Computed values

[r²SCAN+rVV10] InMe3 adsorbed on bare Ge(111), with adatoms and rest atoms (2×2), coverage 0.60 per nm², reacted: split into InC2H6 (on Ge) and CH3 (on Ge), 1 In-C bond opened (remark: this method missed its lab check; other products may be lower): reactive chemisorption energy, gas-phase reference (negative = exothermic) = -2.14 eV